{"formula": "abstraction PtF6(g) + SiCl3(g) → PtF5(g) + SiCl3F(g)", "xc": "collision theory for hard spheres 5 Å across", "remark": "not checked against measurements; no saddle was found, and the real rate may be far lower", "upper bound on log10 k_HPL at 100 °C (k in cm³/molecule/s)": -9.6, "upper bound on log10 k_HPL at 200 °C (k in cm³/molecule/s)": -9.6, "upper bound on log10 k_HPL at 300 °C (k in cm³/molecule/s)": -9.5, "upper bound on log10 k_HPL at 400 °C (k in cm³/molecule/s)": -9.5}
{"formula": "GaN", "case": "B incorporated on the Ga sublattice next to Li incorporated on the Ga sublattice, total magnetic moment 1 μB for q = +1 and 0 μB for q = 0, metastable configuration at q = 0", "xc": "HSE06 + one-dimensional multiphonon theory", "remark": "the same atoms are lower as another defect; from an extrapolated curve; such values missed their lab check badly, and real capture can be far faster", "direct multiphonon hole capture cross-section at room temperature, charge state 0 [cm²]": 1.8e-15, "direct multiphonon hole capture cross-section at 150 K, charge state 0 [cm²]": 2.2e-15, "direct multiphonon hole capture cross-section at 450 K, charge state 0 [cm²]": 1.7e-15, "direct multiphonon rate coefficient for hole capture at room temperature into the defect with initial charge q = 0 [cm³/s]": 1.9e-08, "thermal activation energy of σ_p near 300 K, hole capture by the defect in charge state 0 [eV]": -0.01}
{"formula": "Sc adatom on a free-standing GaSe monolayer containing a single top-layer Se vacancy", "case": "saddle-point geometry for through-sheet diffusion", "xc": "r2SCAN+rVV10", "vertical displacement from the sheet midplane, upward positive [angstrom]": -0.40, "Q_B(Sc) [e]": 1.59, "Hirshfeld moment on Sc [μ_B]": 0.23, "net spin magnetization [μ_B]": 1, "closest Sc–Se distance [angstrom]": 2.64, "closest Sc–Ga distance [angstrom]": 2.65}
{"formula": "the aqueous cleavage of the Ga-N bond of Ga(OH)2(H2O)-NHGa(OH)2(H2O) (a cluster model of GaN) by HF with H3O⁺", "case": "3 further explicit waters, etchant at 1 mol/L, its parts already together, a path on which the metal first binds the new group", "xc": "ωB97M-V/SMD//B3LYP-D4", "remark": "this method missed its lab check; no saddle was found, so a constrained structure stands in for it; includes the metal's uptake of water; the metal may hold too few waters; forms with a further bridge, which can be much lower, were left out", "second-step (Ga–N bond scission) transition-state electronic energy relative to the reactants at infinite separation [kJ/mol]": -76.9}
{"formula": "free-standing (201) slab of antipolar orthorhombic (Pbca) Hf0.5Zr0.5O2 with 8 cation layers", "case": "hkl relative to a 10.0 Å × 5.2 Å × 5.1 Å cell, alternating Hf and Zr cation planes, each surface covered with 3 H2O per 75 Å² cell", "xc": "r2SCAN+rVV10", "remark": "not checked against measurements; sensitive to the arrangement of H", "relaxation of the metal-layer spacing d_7,8 compared with the bulk crystal (first layer on the side with the higher vacuum energy level) [%]": -6.1}
{"formula": "reactant complex of the gas-phase abstraction MoH2(EtCp)2 + CH3 → MoH2(cyclo[C(CH2CH2)CHCHCHCH])(EtCp) + CH4", "case": "doublet spin state", "xc": "ωB97X-D3(BJ)", "relative entropy at 298 K and 1 bar (vs. separated reactants) [J/(mol K)]": -101.3, "sum of Hirshfeld charges on the atoms of the first reactant [e]": 0.00, "fragment spin population of reactant 1": 0.04}
{"formula": "BN", "sg": "F-43m", "case": "Be incorporated on the B sublattice next to Si incorporated on the B sublattice, charge 0, atom: Be with 4 N at 1.62 to 1.66 Å, part of the defect", "xc": "HSE06 ΔSCF on r2SCAN geometries", "remark": "such values missed their lab check, which had only other elements", "ΔE_B(Be 1s) relative to Be_B (q = -1) [eV]": 0.89}
{"formula": "amorphous Ga-Zn oxide (Ga:Zn = 1:1)", "case": "O atom (neighbours Ga at 1.84 Å (which has 4 O), Ga at 1.85 Å (4 O), Ga at 2.01 Å (5 O)), defect-free, quenched sample 4", "xc": "LAK ΔSCF on r2SCAN geometries", "remark": "not checked against measurements; a learned potential made the glass", "XPS chemical shift ΔE_b of the O 1s level relative to its mean in the defect-free film [eV]": 0.43}
{"formula": "H interstitial in amorphous In-W-O (In:W = 5:1)", "case": "165-atom cell, configuration 3", "xc": "r²SCAN", "remark": "a learned potential made the glass; the activation energy is too high, to judge by measurements on In-Ga-Zn oxides", "long-range E_m from the lowest-energy site in the +1 charge state [eV]": 1.22}
{"formula": "amorphous La2Si2O7", "case": "one Ar atom, at one cell's lowest site, centred 1.57 Å from the nearest atom of the undisturbed glass, closest contact Ar to O 3.03 Å, at rest", "xc": "r2SCAN+rVV10", "remark": "a learned potential made the glass; bonds of the glass change", "harmonic wavenumber ν̃ of the highest-frequency guest mode in a rigid glass matrix [cm⁻¹]": 140, "harmonic vibrational frequency of the guest's 2nd highest mode with the glass atoms frozen [cm⁻¹]": 120, "3rd highest harmonic frequency of the guest (host atoms fixed) [cm⁻¹]": 110}
{"formula": "W", "sg": "Im-3m", "case": "randomly placed Ta atoms on W sites, 25.0 per 100 lattice sites", "xc": "GGA-PBEsol", "typical spacing from one tantalum atom to the closest other tantalum atom [angstrom]": 2.77, "typical nearest-neighbor distance from Ta to W [angstrom]": 2.73, "typical spacing from one tungsten atom to the closest other tungsten atom [angstrom]": 2.71}
{"formula": "Ge", "case": "substitutional Cd dopant, at the measured lattice, charge -1, spin 1/2, about Cs symmetry, nucleus: Ge with 3 Ge at 2.41 to 2.45 Å and 1 Cd at 2.52 Å, 4.12 Å from the atom with the most spin, mean of 2 alike", "xc": "HSE06", "remark": "probably depends on the cell's size; sensitive to the k-mesh; the isotropic part lacks core polarization", "⁷³Ge isotropic HF parameter a [MHz]": -5.66, "⁷³Ge axial hyperfine parameter b (defined by A∥ = a + 2b) [MHz]": -2.44}
{"formula": "amorphous GaZnO_x (Ga/Zn = 1/2)", "case": "Zn atom (bonded to 4 O; 3.70 Å from the defect) at an O vacancy holding one H (charge -1; as H on metal; the missing O was bonded to 4 Zn; nearest metals Zn at 1.7 Å, Zn at 2.0 Å, Zn at 2.3 Å, Zn at 2.7 Å and Zn at 3.3 Å)", "xc": "r²SCAN", "remark": "such values missed their lab check; a learned potential made the glass; it may ionize in a larger cell; metals trap two of the electrons, and in HSE06 such forms are almost never as stable as charge +1; includes a lasting rearrangement of the glass", "zinc-67 quadrupolar coupling C_Q [MHz]": 28.9, "η (EFG)": 0.73}
{"formula": "Sb_Si substitution at a Si dangling-bond site with two N and one O neighbours, near the Si4O5N2/Si(001) interface", "case": "in the amorphous Si4O5N2, 4.1 Å away from interface 1", "xc": "HISS", "remark": "one site in one model; one charge is only metastable; includes a wider rearrangement of the stack; the same calculation in HSE06 missed its lab check", "defect level (0/-1) above E_V of silicon [eV]": 1.61}
{"formula": "Mn2 adsorbed on single-layer 1T-HfS2", "case": "most stable 3D or vertical isomer", "xc": "r2SCAN+rVV10", "minimum Mn–Mn distance within the cluster [angstrom]": 2.59, "distance to the nearest surface S atom [angstrom]": 2.30, "sum of the Bader charges of the cluster atoms [e]": 1.11, "Hirshfeld net spin population N↑ − N↓ of the cluster [μ_B]": 1.1, "adhesion energy of the cluster to the support, without cluster relaxation energy (positive = attractive) [eV]": 2.89}
{"formula": "HfO2 in the tetragonal P42/nmc structure with Y replacing 6.25% of the cations, charge-balanced by vacancies on 1.56% of the O sites", "case": "film constrained in plane to the (111) net of the polar phase, biaxially strained by -2%, own lowest-energy orientation, alloy modeled by one Hf30Y2O63 SQS", "xc": "GGA-PBEsol", "remark": "the same calculation in r2SCAN+rVV10 missed its lab check; the tetragonal cell is distorted, and is tetragonal only on average", "total energy relative to the ferroelectric orthorhombic (Pca2_1) film [meV per formula unit]": 14.9}